DFT results

* triclinic hilgardite (Ca₂B₅O₉Cl·H₂O) in P1, no. 1: DFT (r2SCAN) (remark: signs depend on the cell's orientation) nonlinear optical coefficient d32 0.32 pm/V, nonlinear optical coefficient d12 -0.29 pm/V, nonlinear optical coefficient d14 -0.12 pm/V, nonlinear optical coefficient d23 0.00 pm/V
* Zr₄C₂SbSe in P6̄m2, no. 187: DFT (r2SCAN) plasma energy ħω_p 3.8 eV, v_F,rms 0.49 ×10⁶ m/s, N(E_F) for both spins 0.40 per eV per atom, electron-phonon interaction constant λ_el-ph 0.57, transport electron-phonon coupling constant 0.55, phonon energy at 50% of the integrated transport EPC strength λ_tr 18 meV
* Ag₃Sc₃HfS₈ in C2/m, no. 12: DFT (r2SCAN) E_form -1.5 eV/atom
* Tm2O2(CN2) in P-3m1, at 300 K: DFT (r2SCAN) intragrain lattice thermal conductivity along a for a grain size of 100 nm 7.3 W m⁻¹ K⁻¹, single-grain lattice thermal conductivity κ_l (b axis, 100 nm grain) 7.3 W m⁻¹ K⁻¹, intragranular κ_lat along the c axis (grain size 100 nm) 3.9 W m⁻¹ K⁻¹
* YSiTe₃ in P3̄1m, no. 162: HSE06 with spin–orbit coupling intrinsic carrier density at 600 K 6.3e+14 per cm³, intrinsic carrier density at 900 K 6.7e+16 per cm³
* glaserite-type K₁.₅Na₀.₅CrO₄, p-type carriers: HSE06 with spin–orbit coupling peak τ-scaled power factor σS²/τ at 300 K 23 ×10¹⁰ W/(m K² s), peak τ-scaled power factor σS²/τ at 600 K 27 ×10¹⁰ W/(m K² s), peak τ-scaled power factor σS²/τ at 900 K 26 ×10¹⁰ W/(m K² s)
* SrSi6 in Cmcm: DFT (r2SCAN) Δ_SC 0.15 meV, relative spread of SC gap values 80 %, London penetration depth λ_L 51 nm, coherence length 740 nm, γ (with electron-phonon mass enhancement) 6.2 mJ/(K² mol of formula units), N(E_F) for both spins 0.26 per eV per atom
* BaCdAsF in P4/nmm, no. 129, conduction-band electrons: HSE06 with spin–orbit coupling thermoelectric power at 900 K and a carrier density of 1e+18 cm⁻³ -521 uV/K, thermoelectric power at 900 K and a carrier density of 1e+19 cm⁻³ -326 uV/K, thermoelectric power at 900 K and a carrier density of 1e+20 cm⁻³ -155 uV/K
* CdBeTe2 in Cm, holes: HSE06 with spin–orbit coupling peak τ-scaled power factor σS²/τ at 300 K 4.8 ×10¹⁰ W/(m K² s), peak τ-scaled power factor σS²/τ at 600 K 16 ×10¹⁰ W/(m K² s), peak τ-scaled power factor σS²/τ at 900 K 29 ×10¹⁰ W/(m K² s)
* SnMoO4 in I41md: r2SCAN+U and HSE06 (remark: signs depend on the cell's orientation) piezoelectric coefficient d15 -5.8 pC/N, piezoelectric coefficient d31 -0.4 pC/N, piezoelectric coefficient d33 0.5 pC/N
* ordered Sr₀.₂₅Ca₀.₇₅Se in Cmmm, no. 65: r2SCAN+rVV10 mean Sr on-site force constant 95 N/m, mean Ca on-site force constant 75 N/m, mean Se on-site force constant 84 N/m
* ScAl₂CON in R3̄m, no. 166, 600 K: DFT (r2SCAN) median mean free path of heat-carrying phonons 27 nm, median group speed of heat-conducting phonon modes 5.3 km s⁻¹, median lifetime of heat-carrying phonons 4.7 ps
* Sr₃O₂(PO₄) in Cmc2₁, no. 36: r2SCAN and HSE06 maximum polar LO phonon wavenumber 1037 1/cm
* CaSF in Cmce, no. 64: DFT (r2SCAN) rms atomic displacement of calcium per Cartesian direction at 298 K 0.091 Å, rms atomic displacement of sulfur per Cartesian direction at 298 K 0.096 Å, rms atomic displacement of fluorine per Cartesian direction at 298 K 0.103 Å
* ordered Cd₀.₂₅Zn₀.₇₅Te in P4̄3m, no. 215, 300 K: r2SCAN+rVV10 percentage ratio of third-order to harmonic forces under classical thermal sampling 22, four-phonon percentage of the total scattering rate of heat-carrying phonons 22, coherences' conductivity κ_C as a percentage of total lattice thermal conductivity 2
* Cs₂NiO₂ in I4/mmm, no. 139: r2SCAN+U+rVV10 and HSE06 ν of the strongest IR band 837 1/cm, IR intensity of the most intense mode 792 km/mol, total intensity of the IR-active modes 1305 km/mol, maximum polar LO phonon wavenumber 891 1/cm